Relaxed structures from a DFT study of interstitial N near the interface of HfO2/SiO2 on Si(001) (model 2)

They can include metastable forms and reference structures, such as a clean host or a free molecule. Learned potentials proposed many of the starting structures, and made any amorphous part.

A periodic cell (H4Hf33NO130Si122, charge -1), relaxed in HSE06:
290
Lattice="10.8885 0 0 0 10.8885 0 -0.2638 -0.329 39.0348" pbc="T T T"
O 7.954 7.972 0.223
O 2.729 8.084 0.315
O 2.665 2.592 0.394
Si 7.384 1.625 0.637
Si 1.647 6.902 0.63
Si 9.024 9.164 0.558
Si 8.989 3.437 0.74
Si 6.827 6.873 0.668
Si 1.579 1.438 0.767
Si 3.758 3.718 0.815
Si 3.841 9.2 0.764
Si 10.774 8.026 1.758
Si 5.48 2.517 1.855
Si 8.026 5.238 1.909
Si 10.778 2.538 1.989
Si 8.106 10.754 2.044
Si 2.629 5.316 2.088
Si 5.372 8.032 2.087
Si 2.678 10.74 2.066
Si 9.461 6.634 3.208
Si 4.11 1.208 3.324
Si 6.703 3.912 3.325
Si 1.222 9.342 3.277
Si 9.525 1.143 3.401
Si 1.218 3.946 3.361
Si 4.032 6.632 3.417
Si 6.708 9.433 3.401
Si 2.677 2.576 4.642
Si 8.119 8.001 4.633
Si 8.104 2.55 4.665
Si 5.375 5.248 4.733
Si 10.765 5.315 4.687
Si 2.609 8.01 4.67
Si 10.849 10.676 4.74
Si 5.36 10.752 4.769
Si 1.338 1.192 6.024
Si 9.436 3.924 6.042
Si 1.271 6.648 6.04
Si 6.756 6.641 6.022
Si 6.752 1.22 6.069
Si 3.998 3.911 6.075
Si 9.454 9.334 6.063
Si 3.97 9.361 6.055
Si -0.05 2.553 7.362
Si 5.389 2.569 7.424
Si 2.633 5.292 7.403
Si 8.088 5.285 7.404
Si 5.362 7.987 7.375
Si 10.817 7.987 7.42
Si 2.645 10.727 7.425
Si 8.093 10.72 7.405
Si 9.47 1.204 8.738
Si 1.284 3.917 8.748
Si 6.725 9.339 8.742
Si 4.03 1.19 8.754
Si 6.743 3.942 8.789
Si 4.004 6.646 8.77
Si 9.45 6.629 8.767
Si 1.28 9.357 8.777
Si 2.675 2.567 10.082
Si 8.152 2.592 10.12
Si 5.365 5.292 10.138
Si 10.795 5.258 10.111
Si 2.651 8.012 10.147
Si 8.086 7.987 10.116
Si 5.376 10.701 10.093
Si 10.769 10.693 10.106
Si 1.278 1.188 11.361
Si 6.778 1.177 11.384
Si 4.028 3.902 11.485
Si 1.243 6.625 11.456
Si 6.741 6.641 11.502
Si 9.41 9.342 11.509
Si 4.034 9.377 11.506
Si 9.487 3.945 11.561
Si 0.034 2.519 12.805
Si 5.46 2.5 12.758
Si 2.615 5.274 12.787
Si 8.047 10.748 12.838
Si 2.601 10.777 12.754
Si 8.063 5.296 12.926
Si 10.754 7.947 12.855
Si 5.43 8.036 12.872
Si 9.504 1.19 14.117
Si 3.987 1.252 14.081
Si 4.01 6.627 14.097
Si 1.277 9.364 14.084
Si 1.387 3.847 14.223
Si 6.744 3.813 14.24
Si 6.678 9.483 14.314
Si 9.362 6.693 14.355
Si 4.969 4.892 15.308
Si 3.405 3.111 15.42
Si 10.562 4.934 15.374
Si 2.811 8.173 15.371
Si 10.667 10.54 15.428
Si 4.889 10.542 15.534
Si 8.396 2.667 15.552
Si 8.296 8.465 15.688
O 9.437 3.874 15.894
O 3.884 9.297 15.883
O 9.551 9.466 15.986
H 0.428 0.283 16.608
O 2.07 7.491 16.643
H 5.271 5.243 16.724
O 0.493 5.334 16.696
O 5.067 0.403 16.974
O 8.079 1.904 16.951
O 3.812 2.703 16.982
O 7.576 8.328 17.163
Si 1.214 6.466 17.538
Si 4.663 1.679 17.908
O 0.028 7.294 18.238
Si 7.63 1.456 18.451
O 2.199 5.621 18.508
O 7.59 10.708 18.485
O 6.103 2.06 18.585
Si 7.596 9.096 18.605
O 3.608 1.489 19.145
O 3.919 7.438 19.052
O 8.915 8.602 19.397
O 4.162 9.966 19.385
O 6.333 8.54 19.48
O 8.657 2.016 19.567
Si 10.347 7.873 19.627
Si 3.119 6.183 19.703
Si 4.76 8.551 19.864
Si 3.641 0.326 20.243
O 4.242 5.189 20.249
O 0.581 8.768 20.286
O 10.469 3.795 20.576
O 9.949 6.583 20.586
Si 9.655 2.395 20.84
O 2.228 -0.102 20.949
O 6.827 5.745 20.863
O 2.051 6.555 20.884
O 10.735 1.147 21.022
Si 5.423 5.112 21.357
O 4.26 8.378 21.406
O 4.61 0.664 21.472
Hf 1.957 8.489 21.724
O 7.01 10.456 21.732
O 5.493 3.566 21.765
Hf 8.291 6.686 21.782
Si 1.027 0.546 21.945
Hf 0.274 5.216 21.85
O 8.78 2.455 22.206
O 9.138 8.636 22.261
Si 5.709 0.195 22.519
O 6.852 7.963 22.66
Si 7.742 9.354 22.685
O 0.701 10.013 22.709
O 5.064 5.809 22.821
O 9.26 5.43 22.875
O 0.606 7.341 22.919
O 1.669 1.578 22.953
O 0.025 3.67 23.066
O 2.056 4.987 23.115
O 6.101 1.464 23.46
O 2.932 8.191 23.514
Hf 4.936 7.74 23.636
Hf 5.382 3.462 23.709
O 5.391 9.963 23.667
Hf 9.152 3.344 23.96
Hf 10.447 8.885 24.11
O 8.145 10.074 24.075
Hf 1.635 3.186 24.175
O 7.207 3.964 24.263
O 3.671 2.694 24.388
Hf 1.969 6.549 24.443
O 8.966 7.753 24.974
Hf 6.758 0.4 25.223
O 3.822 6.575 25.175
O 8.296 1.876 25.314
O -0.098 2.431 25.266
O 0.685 5.171 25.344
O 6.168 7.493 25.285
O 0.634 7.75 25.476
O 0.153 10.293 25.526
O 5.201 4.334 25.845
O 9.105 4.512 25.905
O 5.827 1.943 26.109
Hf 10.018 6.353 26.099
O 2.093 3.344 26.191
Hf 9.838 0.859 26.373
Hf 7.16 3.627 26.377
Hf 7.527 8.539 26.432
O 5.787 10.019 26.416
Hf 3.857 2.477 26.505
O 8.259 10.472 26.549
Hf 5.165 6.252 26.72
O 2.978 0.673 26.955
Hf 0.3 3.73 27.084
Hf 1.52 9.907 27.311
O 3.194 8.695 27.354
O 6.851 5.264 27.497
O 8.952 7.509 27.456
O 9.785 2.412 27.733
O 6.217 7.833 27.845
O -0.078 5.616 27.856
O 0.021 0.153 27.995
Hf 4.655 9.974 28.125
O 3.841 6.067 28.212
O 7.276 2.839 28.271
O 3.785 3.332 28.338
O 0.84 8.237 28.484
O 1.185 2.64 28.603
O 4.703 0.973 28.866
Hf 9.996 7.261 29.237
Hf 2.743 7.584 29.176
O 6.457 10.105 29.204
O 2.411 10.449 29.172
Hf 2.816 1.694 29.349
Hf 6.611 1.321 29.513
Hf 7.219 4.527 29.5
O 8.59 0.805 29.606
Hf 10.473 1.476 29.573
O 8.873 5.572 29.723
O 4.439 8.548 29.677
Hf 4.116 4.665 29.94
Hf 6.4 8.045 29.916
O 5.908 5.982 29.959
O 8.52 8.457 30.015
O 5.693 3.171 30.227
O 2.67 5.93 30.443
O 1.353 1.279 30.768
O 2.991 3.163 30.843
O 10.437 10.496 30.79
O 10.429 3.014 31.028
O -0.188 6.641 30.986
O 1.995 8.263 31.008
Hf 8.453 10.323 31.197
Hf 1.53 10.156 31.319
O 7.847 3.9 31.355
O 6.985 1.119 31.461
Hf 9.678 4.877 31.567
O 6.782 9.148 31.661
O 3.354 -0.067 31.852
Hf 1.398 2.941 32.073
O 4.945 4.696 32.117
Hf 1.574 6.633 32.207
Hf 6.184 2.898 32.317
O 0.763 4.777 32.344
O 5.429 7.35 32.502
O 4.853 1.639 33.052
Si 4.747 5.977 33.109
Si 6.138 8.699 33.081
Si 4.169 0.213 33.218
O 1.072 10.032 33.249
O 8.77 10.325 33.191
O 3.197 6.273 33.3
O 9.014 5.387 33.352
O 5.15 9.851 33.588
O 0.944 1.615 33.701
O 0.504 7.369 33.655
N 1.676 2.851 34.14
O 6.634 3.386 34.166
O 7.306 8.439 34.172
Si 1.534 0.173 34.362
O 3.127 0.253 34.485
O 5.578 5.777 34.469
Si 8.495 9.513 34.559
Si 9.216 5.133 34.925
O 10.133 3.802 35.124
Si -0.03 7.579 35.132
Si 6.381 4.575 35.195
O 9.845 8.845 35.168
Si 0.805 3.534 35.463
O 7.827 5.023 35.743
O 9.973 6.341 35.663
O 0.857 0.033 35.812
O 1.587 4.884 35.836
O 7.89 10.374 35.821
O 1.277 7.539 36.145
O 5.443 4.279 36.483
O 0.818 2.502 36.719
Si 1.882 6.162 36.773
Si 0.307 1 36.981
O 3.504 6.19 36.978
O 9.586 1.008 37.069
Si 8.38 -0.046 37.278
Si 4.66 5.196 37.542
O 7.176 0.68 38.125
O 1.13 5.897 38.208
O 8.986 9.614 38.179
O 0.856 0.443 38.397
H 9.118 3.481 38.392
O 5.743 6.067 38.387
O 3.96 4.121 38.503
H 4.2 9.459 38.586

A periodic cell (H4Hf33NO130Si122, charge +1), relaxed in HSE06:
290
Lattice="10.8885 0 0 0 10.8885 0 -0.2638 -0.329 39.0348" pbc="T T T"
O 7.943 7.952 0.23
O 2.718 8.053 0.295
O 2.659 2.548 0.379
Si 1.634 6.876 0.621
Si 9.006 9.148 0.573
Si 1.565 1.4 0.749
Si 7.336 1.597 0.651
Si 8.952 3.41 0.738
Si 6.827 6.852 0.699
Si 3.74 3.685 0.81
Si 3.829 9.169 0.754
Si 10.76 8.002 1.762
Si 5.453 2.495 1.877
Si 8.014 5.209 1.932
Si 10.757 2.51 1.971
Si 2.61 5.289 2.082
Si 5.353 8.011 2.096
Si 2.659 10.705 2.058
Si 8.08 10.735 2.058
Si 9.449 6.612 3.214
Si 4.08 1.18 3.324
Si 1.195 3.919 3.349
Si 6.68 3.892 3.338
Si 1.204 9.318 3.275
Si 9.507 1.126 3.397
Si 4.01 6.607 3.414
Si 6.686 9.41 3.408
Si 2.651 2.553 4.644
Si 8.101 7.978 4.641
Si 8.086 2.53 4.673
Si 5.352 5.228 4.742
Si 10.751 5.291 4.691
Si 2.59 7.988 4.673
Si 10.828 10.655 4.74
Si 5.337 10.732 4.776
Si 1.314 1.171 6.024
Si 9.417 3.905 6.044
Si 1.252 6.627 6.041
Si 6.735 6.622 6.025
Si 6.731 1.201 6.07
Si 3.974 3.89 6.075
Si 3.949 9.34 6.056
Si 9.434 9.316 6.063
Si 10.817 2.534 7.368
Si 5.368 2.551 7.429
Si 2.614 5.273 7.41
Si 8.068 5.267 7.409
Si 5.343 7.969 7.382
Si 10.798 7.968 7.424
Si 2.624 10.708 7.428
Si 8.073 10.701 7.41
Si 9.448 1.188 8.74
Si 6.704 9.323 8.743
Si 4.009 1.173 8.753
Si 1.262 3.9 8.75
Si 6.722 3.925 8.79
Si 3.983 6.629 8.772
Si 9.43 6.612 8.767
Si 1.259 9.34 8.779
Si 2.655 2.551 10.086
Si 8.132 2.576 10.127
Si 10.775 5.243 10.116
Si 5.345 5.277 10.143
Si 8.067 7.972 10.119
Si 5.355 10.686 10.097
Si 10.751 10.68 10.113
Si 2.631 7.996 10.153
Si 1.258 1.179 11.366
Si 6.755 1.162 11.386
Si 4.006 3.888 11.484
Si 1.22 6.612 11.458
Si 6.721 6.629 11.501
Si 9.39 9.329 11.51
Si 4.013 9.364 11.506
Si 9.466 3.932 11.563
Si 0.016 2.511 12.815
Si 5.438 2.488 12.762
Si 2.595 5.262 12.79
Si 8.027 10.735 12.842
Si 2.58 10.764 12.762
Si 8.042 5.286 12.928
Si 10.733 7.935 12.86
Si 5.413 8.026 12.873
Si 3.964 1.243 14.084
Si 9.486 1.175 14.115
Si 3.996 6.614 14.091
Si 1.254 9.353 14.088
Si 1.368 3.842 14.232
Si 6.722 3.804 14.236
Si 6.657 9.473 14.317
Si 9.336 6.683 14.355
Si 4.952 4.886 15.312
Si 3.386 3.106 15.423
Si 10.533 4.925 15.384
Si 2.798 8.161 15.365
Si 10.647 10.53 15.436
Si 8.373 2.654 15.543
Si 4.866 10.533 15.541
Si 8.275 8.457 15.695
O 9.415 3.856 15.893
O 3.865 9.286 15.886
O 9.528 9.459 15.995
H 0.407 0.274 16.616
O 2.073 7.462 16.637
H 5.256 5.239 16.727
O 0.434 5.341 16.721
O 8.047 1.888 16.939
O 5.041 0.393 16.984
O 3.788 2.699 16.987
O 7.559 8.322 17.177
Si 1.177 6.478 17.532
Si 4.641 1.675 17.907
O 0.012 7.358 18.212
Si 7.604 1.454 18.44
O 2.126 5.639 18.545
O 7.569 10.706 18.501
O 6.08 2.057 18.589
Si 7.571 9.097 18.611
O 3.587 1.486 19.15
O 3.885 7.437 19.089
O 8.882 8.598 19.428
O 4.153 9.962 19.413
O 8.643 2.027 19.546
O 6.315 8.536 19.499
Si 10.337 7.902 19.61
Si 3.062 6.193 19.722
Si 4.746 8.546 19.886
Si 3.625 0.329 20.248
O 4.166 5.172 20.266
O 0.563 8.78 20.308
O 10.463 3.802 20.574
O 9.955 6.599 20.565
Si 9.645 2.398 20.805
O 6.772 5.816 20.769
O 2.01 6.575 20.922
O 2.215 -0.117 20.959
O 10.729 1.154 20.995
Si 5.415 5.123 21.288
O 4.249 8.373 21.438
O 4.57 0.681 21.494
O 5.582 3.574 21.669
Hf 8.254 6.714 21.699
Hf 1.942 8.517 21.738
O 6.977 10.472 21.74
Hf 0.238 5.246 21.824
Si 1.005 0.55 21.927
O 8.777 2.445 22.182
O 9.093 8.649 22.257
Si 5.682 0.222 22.527
O 6.818 7.958 22.658
Si 7.689 9.36 22.693
O 0.666 10.027 22.705
O 9.196 5.449 22.802
O 5.082 5.755 22.806
O 1.652 1.589 22.932
O 0.566 7.376 22.994
O -0.004 3.725 23.075
O 2.023 5.037 23.144
O 6.071 1.494 23.465
O 2.919 8.193 23.535
Hf 5.416 3.543 23.603
Hf 4.918 7.726 23.638
O 5.388 9.987 23.691
Hf 9.119 3.33 23.918
Hf 10.362 8.874 24.049
Hf 1.617 3.197 24.124
O 8.118 10.055 24.089
O 3.686 2.827 24.302
O 7.206 3.99 24.27
Hf 1.954 6.573 24.481
O 8.948 7.741 25.015
Hf 6.691 0.391 25.231
O -0.131 2.421 25.215
O 3.818 6.558 25.188
O 8.27 1.865 25.276
O 6.141 7.528 25.31
O 0.649 5.24 25.384
O 0.062 10.258 25.442
O 0.647 7.836 25.627
O 5.229 4.38 25.847
O 9.1 4.487 25.918
O 5.836 1.963 26.133
O 2.046 3.33 26.143
Hf 9.969 6.35 26.148
Hf 9.809 0.842 26.303
Hf 3.938 2.752 26.389
Hf 7.178 3.602 26.384
Hf 7.502 8.565 26.474
O 5.719 10.051 26.467
O 8.218 10.49 26.556
Hf 5.171 6.298 26.763
Hf 0.221 3.712 27.019
O 3.087 8.809 27.24
Hf 1.181 9.418 27.165
O 3.366 0.983 27.268
O 6.848 5.231 27.53
O 8.958 7.55 27.52
O 9.743 2.323 27.701
O 0.07 0.057 27.902
O 10.69 5.537 27.884
O 6.267 7.78 27.869
Hf 4.487 10.131 28.14
O 7.246 2.797 28.296
O 3.902 3.522 28.285
O 3.822 6.222 28.254
O 1.11 2.714 28.53
O 0.729 7.994 28.476
Hf 2.91 1.933 29.143
O 6.476 10.125 29.097
O 2.312 10.01 29.229
Hf 9.924 7.098 29.322
Hf 2.707 7.745 29.282
O 4.596 0.836 29.465
Hf 10.54 1.389 29.466
Hf 7.179 4.496 29.503
Hf 6.604 1.274 29.558
O 8.629 0.795 29.697
O 4.456 8.627 29.663
O 8.894 5.406 29.785
Hf 6.391 8.139 29.911
Hf 4.142 4.824 29.968
O 5.958 6.038 29.965
O 8.539 8.413 30.142
O 5.654 3.216 30.241
O 1.576 1.249 30.511
O 2.759 6.091 30.546
O 2.866 3.357 30.714
O 10.517 10.485 30.813
O -0.142 6.38 31.015
O 10.554 2.819 31.081
O 1.743 8.224 31.087
Hf 1.618 10.189 31.193
Hf 8.53 10.317 31.257
O 7.844 3.792 31.392
O 6.955 1.132 31.499
Hf 9.738 4.668 31.592
O 6.748 9.269 31.725
Hf 1.487 2.722 32.047
O 4.972 4.783 32.097
O 3.353 10.211 32.199
Hf 6.173 2.933 32.282
Hf 1.567 6.521 32.263
O 0.861 4.56 32.516
O 5.505 7.366 32.524
O 3.97 2.258 32.758
O 1.159 0.731 32.938
N 4.824 1.373 33.101
Si 4.778 6.02 33.132
Si 6.254 8.659 33.15
O 8.879 10.359 33.235
O 9.044 5.327 33.301
O 3.23 6.317 33.35
Si 4.095 -0.213 33.507
O 0.591 7.564 33.623
O 5.255 9.667 33.95
O 7.5 8.389 34.144
O 6.502 3.345 34.171
Si 1.612 0.897 34.476
O 1.596 2.58 34.467
O 5.619 5.794 34.486
Si 8.601 9.531 34.598
O 3.067 0.217 34.694
Si 9.253 5.126 34.873
O 10.198 3.8 35.059
Si 0.046 7.621 35.119
Si 6.384 4.564 35.202
O 9.956 8.908 35.236
O 10.022 6.358 35.548
Si 0.8 3.542 35.59
O 0.662 0.398 35.664
O 7.872 4.958 35.683
O 1.639 4.875 35.811
O 7.919 10.372 35.827
O 1.332 7.52 36.137
O 5.473 4.269 36.498
Si 1.925 6.151 36.785
O 0.708 2.646 36.93
Si 0.189 1.114 37.047
O 3.538 6.169 36.985
O 9.482 1.069 37.171
Si 8.323 -0.055 37.319
Si 4.679 5.167 37.571
O 7.084 0.629 38.139
O 1.133 5.869 38.187
O 8.96 9.608 38.191
O 0.839 0.427 38.349
H 9.06 3.486 38.394
O 5.755 6.027 38.416
O 3.949 4.074 38.486
H 4.188 9.429 38.576
